| Crystal | Space group | System | Functional | Remark | Result |
|---|---|---|---|---|---|
| oxygen vacancy (V_O) in the vicinity of the β-Ga2O3(-201)/amorphous Al2O3 interface | - | 0.7 Å into the amorphous Al2O3 from interface 2, total charge +1, reaction: H in the O vacancy → the vacancy + H on a nearby anion | r²SCAN + harmonic transition-state theory | one path at one site in one model; only H's modes are counted, with one too many at the saddle; no tunnelling; not checked against measurements | forward H/D kinetic isotope effect at 125 °C 0.9; forward H/D kinetic isotope effect at 400 °C 1.0 |
| reaction tmm* → CH2C(CH)CH2* + H* on Al-terminated RuAl(100) | - | tmm: trimethylenemethane | harmonic transition-state theory on RPBE//rev-vdW-DF2 | - | log10 k_fwd (s⁻¹) at 200 °C -3.4; log10 k_fwd (s⁻¹) at 300 °C -0.6; log10 k_fwd (s⁻¹) at 400 °C 1.4; log10 kb (s⁻¹ per site, unit coverages) at 300 °C 4.9 |
| defect complex V_O + 2 H near the heterointerface of an amorphous Al2O3 film on amorphous InGaZnO4 | - | 2.4 Å into the amorphous InGaZnO4 from interface 1 | r2SCAN | one site in one model; the glass itself may hold the carrier; the passivant doesn't stay bonded at the defect; a nearby site is lower; a lower state of another sort isn't counted; includes a wider rearrangement of the stack; the same calculation in HSE06 missed its lab check | ε(+4/+2) − E_VBM, a-InGaZnO4 1.26 eV |
| lone Fe adatom on a suspended 1H-MoS2 sheet, one layer thick, with a 21.8° tilt boundary of pentagons and heptagons with Mo-Mo bonds | - | - | rev-vdW-DF2 on r²SCAN+rVV10 geometries | the same calculation in r2SCAN+rVV10 missed its lab check | Eb at the lowest-energy site, relative to the free atom (positive = bound) 4.52 eV; transition-state energy for penetration relative to the free atom -3.74 eV; energy relative to an adatom on the pristine sheet at its deepest site -2.23 eV; saddle-point energy for permeation through the sheet, relative to an adatom on the pristine sheet -1.45 eV |
| amorphous InGaZnO4 (a-InGaZnO4) | - | Zn atom (bonded to 4 O; to 5 O without the defect; 2.31 Å from the defect) at an O vacancy (charge 0; the missing O was bonded to 1 In, 1 Ga and 2 Zn; nearest metals Ga at 1.7 Å, Zn at 1.8 Å, Zn at 2.3 Å, In at 2.4 Å and Zn at 3.2 Å) | r2SCAN | such values missed their lab check; a learned potential made the glass | C_Q(⁶⁷Zn) -34.0 MHz; quadrupolar asymmetry 0.71 |
| CH3CH(CH3)C(CH3)CH3 adsorbed on Ru(10-11) | - | - | RPBE//rev-vdW-DF2 | the same calculation in rev-vdW-DF2 missed its lab check | formation energy w.r.t. CH4(g) + H2(g) 5.46 eV |
| gas-phase reaction AsMe2(SMe) → AsMe2 + SMe | - | - | a collision-limit estimate on ωB97M-V//PBE0-D3(BJ) | not checked against measurements | log10 of the upper limit to the high-pressure-limit rate constant (s⁻¹) at 200 °C -9.6; log10 of the upper limit to the high-pressure-limit rate constant (s⁻¹) at 300 °C -4.8; log10 of the upper limit to the high-pressure-limit rate constant (s⁻¹) at 400 °C -1.4 |
| nickel disilicide (NiSi2) | - | (221) slab, fluorite structure, unreconstructed, terrace ending in a whole Si-Ni-Si layer, vicinal to (111), lowest-energy edge termination in PBEsol at midway chemical potentials, whose least coordinated atom is Ni with 6 neighbours, stoichiometric | RPBE on rescaled PBEsol geometries | not checked against measurements | work function Φ 4.58 eV |
| clean Si(001)-(2×1) surface | - | reaction SnCl2(g) → SnCl2* (addition to dangling bonds; the Sn atom bridges the two sites) at neighbouring atoms of two dimers in one row (bare Ge and bare Ge), 2.36 nm² cell | r²SCAN+rVV10 | not checked against measurements; one of the step's bonds has already formed | adsorption energy prior to reaction, negative for binding -2.41 eV |
| the reaction cyclo[C(CH2CH3)(O)CHCCHCH]* + O* → cyclo[C(CH2CH3)(O)CCCHCH]* + OH* on Rh(211) | - | - | RPBE//rev-vdW-DF2 | - | transition-state energy relative to the separately adsorbed reactants 0.96 eV |
| monoclinic (P21/c) HfO2 with Sr on 3.12% of the cation sites and compensating vacancies on 1.56% of the O sites | - | clamped to the polar phase's (111) plane at 0% biaxial strain, in its own lowest orientation, one quasi-random Hf31SrO63 cell | r2SCAN | not checked against measurements; the monoclinic phase is strongly distorted | shortest pseudocubic lattice parameter 5.071 angstrom; median of the three pseudocubic lattice parameters 5.174 angstrom; longest pseudocubic lattice constant 5.424 angstrom |
| vacancy-compensated ZrO2:La (space group Pca21, 6.25 at.% La on a cation basis, 1.56% of O sites empty, dopants filling neighboring cation planes ⊥ c in turn) | - | stress-free, Zr30La2O63 cell, uniform polarization reversal with the polar and spacer layers swapping roles | r2SCAN | the same calculation in r2SCAN+rVV10 missed its lab check; real films switch at far lower fields | intrinsic coercive field from the maximum slope of the switching path, forward 7.7 MV/cm; Ec,int from the path's maximum slope, backward direction 7.4 MV/cm |
| V_O near the a-HfO2/a-SiO2 interface | - | 3.1 Å into the amorphous SiO2 from interface 1, at a site bonded to 2 Si, Fermi level at the VBM of amorphous HfO2, against O2 molecules | HISS | one site in one model; not checked against measurements | formation energy for a defect charge of +2 -0.30 eV; formation energy for a defect charge of +1 3.62 eV; formation energy for a defect charge of 0 6.46 eV; formation energy for a defect charge of -1 12.15 eV; formation energy for a defect charge of -2 18.49 eV |
| clean (111) surface of copper | - | reaction [C2H3O2]* + HfCp2Cl2 → Cl* + [C2H3O2]Hf(C5H5)2Cl* (HfCp2Cl2 = dichlorobis(cyclopentadienyl)hafnium) at a full inhibitor layer of acetic acid (bound by AcOH → C2H3O2* + ½ H2; 6.7 per nm²), 1.48 nm² cell, gas at 10 Pa | transition-state theory on rev-vdW-DF2//r²SCAN+rVV10 | not checked against measurements; a higher saddle may lie on the way; a surface atom is drawn up, over an unknown barrier; an unconfirmed saddle; with estimated vibrations | activation energy of the reaction from the adsorbed state, from the local Arrhenius slope at 250 °C 1.15 eV; decadic logarithm of the rate coefficient in s⁻¹ for reaction out of the adsorbed state at 250 °C 1.5; base-10 logarithm of the reverse rate coefficient in s⁻¹ at 250 °C 11.7; base-10 logarithm of the per-site forward rate in s⁻¹ at 250 °C, assuming no reverse reaction -9.6 |
| clean (0001) surface of cobalt | - | bis(cyclopentadienyl)cobalt adsorbed on a full inhibitor layer of acetylacetone (enol) (bound by Hacac → C5H7O2* + ½ H2; 2.7 per nm²), 1.47 nm² cell, gas at 10 Pa | transition-state theory on rev-vdW-DF2//r²SCAN+rVV10 | not checked against measurements; with estimated vibrations | log10 θ_mol,eq (fractional, non-reactive) at 250 °C -7.7 |
| one Fe atom on free-standing monolayer graphene with three missing atoms forming a trivacancy | - | where it lands | r²SCAN+rVV10 | this method missed its lab check | atom–sheet distance, measured from the sheet's mid-plane 0.00 angstrom |
| gaseous FeCp(SiH3)(CO)2 | - | name: dicarbonyl(cyclopentadienyl)(silyl)iron | binary-encounter-Bethe (BEB) theory on Hartree-Fock orbitals with an ωB97M-V threshold | not checked against measurements; Hartree-Fock's electronic state may differ from DFT's | total electron-impact ionization cross section at 50 eV 19.4 Å²; total electron-impact ionization cross section at 70 eV 21.2 Å²; total electron-impact ionization cross section at 100 eV 21.3 Å²; total electron-impact ionization cross section at 200 eV 17.8 Å²; total electron-impact ionization cross section at 500 eV 11.0 Å²; total electron-impact ionization cross section at 1000 eV 6.78 Å² |
| gas-phase dissociative electron attachment e⁻ + Zr(OEt) → Zr + OEt⁻ | - | - | B2GP-PLYP-D3(BJ)//ωB97X-D3(BJ) | not checked against measurements; spin-contaminated; an atom's spin-orbit lowering may be too small | reaction threshold energy from thermochemistry at 0 K 3.23 eV |
| cubic rhodium monosilicide (RhSi) | No. 198 | free-standing [110] nanowire (d = 1.16 nm), 54 atoms per repeat, as Rh27Si27, 300 K, current along the wire | r2SCAN | not checked against measurements | ballistic electrical conductance for a chemical potential shift of -0.2 eV 1.81 G₀; ballistic electrical conductance for a chemical potential shift of -0.1 eV 2.57 G₀; ballistic electrical conductance for a chemical potential shift of +0.1 eV 2.50 G₀; ballistic electrical conductance for a chemical potential shift of +0.2 eV 2.51 G₀ |
| electron-induced dipolar dissociation of gaseous FeOCl2 into Cl⁻ and FeOCl⁺ | - | - | CCSD(T)//ωB97X-D3(BJ) | not checked against measurements; some of this molecule's thresholds have a large triples correction; spin-contaminated | reaction threshold energy from thermochemistry at 0 K 9.15 eV |
| InAs:S (F-43m, [S] = 1.1×10²¹ cm⁻³, 6.25% of the As sublattice) | - | periodic array of neutral dopants, at the undoped r2SCAN+rVV10 lattice, no spin-orbit coupling | LAK on r²SCAN geometries | the same calculation in HSE06 missed its lab check | increase in the optical gap ΔEg,opt (undoped host, rigid bands, equal electron density) 1.425 eV; optical effective mass of the undoped host in the rigid-band approximation at the same electron concentration 0.270 mₑ; unscreened plasma frequency ħω_p (rigid-band model of the undoped host, same electron density) 2.38 eV |
| freestanding HfO2 membrane with (101) faces and 5 cation layers, derived from the polar oIII polymorph (Pca2_1) | - | polar axis c, bare | HSE06 on r²SCAN+rVV10 geometries | this method missed its lab check; it may have no barrier to the lower form; only metastable; the k-mesh can miss a band edge | E_vac − E_VBM(bulk) at the positive polar surface 6.87 eV; IP (bulk VBM, P⁻ surface) 8.13 eV |
| a Ge dangling bond (backed by two Ge and one O) near the interface of Al2O3 on Ge(001) | - | 0.9 Å into the Ge from interface 1, the upper (001) face of Ge against Al2O3, total charge 0, reaction: Ge• + H2 → Ge-H + H | HSE06 + transition-state theory with a kT/h prefactor | one path at one site in one model; the released atom ends up bonded, not free; not checked against measurements | lg(kf/s⁻¹), ZPE-corrected, at 125 °C 5.2; lg(kf/s⁻¹), ZPE-corrected, at 400 °C 8.6 |
| gas-phase dissociative ionization e⁻ + OsCp2 → OsCp⁺ + Cp + 2 e⁻ | - | - | r²SCAN-D4//ωB97X-D3(BJ) | not checked against measurements | reaction threshold energy from thermochemistry at 0 K 12.74 eV |